compound & symmetry & theory & result \\
\hline
LiFeV(PO4)2F2 & P1 & r²SCAN+U & Vzz at the V nucleus 3.42 ×10²¹ V/m²; EFG asymmetry parameter η at the V site 0.98; absolute value of the nuclear quadrupole coupling constant of vanadium 4.30 MHz; maximum vanadium nuclear quadrupole resonance (NQR) frequency 0.826 MHz \\
Al3 B4 O12 Pb1 & R32 & DFT (r2SCAN) & Vzz at the Pb nucleus -8.02 ×10²¹ V/m²; EFG asymmetry parameter η at the Pb site 0.00; Vzz at the Al nucleus 0.37 ×10²¹ V/m²; EFG asymmetry parameter η at the Al site 0.18; absolute value of the nuclear quadrupole coupling constant of aluminum 1.31 MHz; maximum aluminum nuclear quadrupole resonance (NQR) frequency 0.390 MHz \\
Chevrel phase NpMo₆Se₈ & - & DFT (r2SCAN) & Vzz at the Mo nucleus -3.51 ×10²¹ V/m²; EFG asymmetry parameter η at the Mo site 0.71; absolute value of the nuclear quadrupole coupling constant of molybdenum 1.87 MHz; maximum molybdenum nuclear quadrupole resonance (NQR) frequency 0.518 MHz \\
Nb4 Ta3 V1 & P4/mmm & DFT (r2SCAN) & Vzz at the V nucleus -0.37 ×10²¹ V/m²; EFG asymmetry parameter η at the V site 0.00; absolute value of the nuclear quadrupole coupling constant of vanadium 0.465 MHz; maximum vanadium nuclear quadrupole resonance (NQR) frequency 0.100 MHz \\
Ca4InGa & C2/c & DFT (r2SCAN) & Vzz at the In nucleus -8.08 ×10²¹ V/m²; EFG asymmetry parameter η at the In site 0.88; absolute value of the nuclear quadrupole coupling constant of indium 151 MHz; maximum indium nuclear quadrupole resonance (NQR) frequency 23.5 MHz; Vzz at the Ga nucleus 9.32 ×10²¹ V/m²; EFG asymmetry parameter η at the Ga site 0.02 \\
Al2 Au5 Bi1 & Immm & DFT (r2SCAN) & Vzz at the Al nucleus -1.23 ×10²¹ V/m²; EFG asymmetry parameter η at the Al site 0.59; absolute value of the nuclear quadrupole coupling constant of aluminum 4.37 MHz; maximum aluminum nuclear quadrupole resonance (NQR) frequency 1.24 MHz; Vzz at the Bi nucleus -11.8 ×10²¹ V/m²; EFG asymmetry parameter η at the Bi site 0.74 \\
KN3O4 & P21/c & DFT (r2SCAN) & Vzz at the K nucleus -0.78 ×10²¹ V/m²; EFG asymmetry parameter η at the K site 0.41; absolute value of the nuclear quadrupole coupling constant of potassium 1.13 MHz; maximum potassium nuclear quadrupole resonance (NQR) frequency 0.581 MHz \\
Al2 In1 Mg9 & P4/mmm & DFT (r2SCAN) & Vzz at the Al nucleus -0.08 ×10²¹ V/m²; EFG asymmetry parameter η at the Al site 0.00; absolute value of the nuclear quadrupole coupling constant of aluminum 0.285 MHz; maximum aluminum nuclear quadrupole resonance (NQR) frequency 0.086 MHz \\
Cd1 Ni1 O6 Te2 & P1 & r²SCAN+U & Vzz at the Cd nucleus 10.3 ×10²¹ V/m²; EFG asymmetry parameter η at the Cd site 0.47; Vzz at the Ni nucleus -2.65 ×10²¹ V/m²; EFG asymmetry parameter η at the Ni site 0.85; absolute value of the nuclear quadrupole coupling constant of nickel 10.4 MHz; maximum nickel nuclear quadrupole resonance (NQR) frequency 5.79 MHz \\
Al1 Nb1 Ti1 & Pnma & DFT (r2SCAN) & Vzz at the Ti nucleus -2.22 ×10²¹ V/m²; EFG asymmetry parameter η at the Ti site 0.13; absolute value of the nuclear quadrupole coupling constant of titanium 13.2 MHz; maximum titanium nuclear quadrupole resonance (NQR) frequency 2.83 MHz; Vzz at the Nb nucleus 1.58 ×10²¹ V/m²; EFG asymmetry parameter η at the Nb site 0.40 \\
SrLaTe2 & R-3m & r²SCAN+rVV10 & Vzz at the Sr nucleus -0.31 ×10²¹ V/m²; EFG asymmetry parameter η at the Sr site 0.00; absolute value of the nuclear quadrupole coupling constant of strontium 2.29 MHz; maximum strontium nuclear quadrupole resonance (NQR) frequency 0.382 MHz; Vzz at the La nucleus -0.36 ×10²¹ V/m²; EFG asymmetry parameter η at the La site 0.00 \\
caesium hydrogen sulphate (CsHSO₄) & P2₁/m & DFT (r2SCAN) & Vzz at the Cs nucleus 2.58 ×10²¹ V/m²; EFG asymmetry parameter η at the Cs site 0.78; absolute value of the nuclear quadrupole coupling constant of cesium 0.214 MHz; maximum cesium nuclear quadrupole resonance (NQR) frequency 0.043 MHz; Vzz at the H nucleus 0.44 ×10²¹ V/m²; EFG asymmetry parameter η at the H site 0.75 \\
Ag2 Sc13 & P1̄ & DFT (r2SCAN) & Vzz at the Ag nucleus 3.65 ×10²¹ V/m²; EFG asymmetry parameter η at the Ag site 0.42 \\
GaRhSe3 & Pnma & r²SCAN+rVV10 & Vzz at the Ga nucleus -0.86 ×10²¹ V/m²; EFG asymmetry parameter η at the Ga site 0.82; absolute value of the nuclear quadrupole coupling constant of gallium 3.54 MHz; maximum gallium nuclear quadrupole resonance (NQR) frequency 1.95 MHz; Vzz at the Rh nucleus 3.24 ×10²¹ V/m²; EFG asymmetry parameter η at the Rh site 0.05 \\
Cr2 Fe3 Ni1 O24 P6 & P1 & r²SCAN+U & Vzz at the Ni nucleus -6.73 ×10²¹ V/m²; EFG asymmetry parameter η at the Ni site 0.36; absolute value of the nuclear quadrupole coupling constant of nickel 26.4 MHz; maximum nickel nuclear quadrupole resonance (NQR) frequency 13.5 MHz \\
Cd2 Pr1 & P6/mmm & DFT (r2SCAN) & Vzz at the Cd nucleus 12.1 ×10²¹ V/m²; EFG asymmetry parameter η at the Cd site 0.00 \\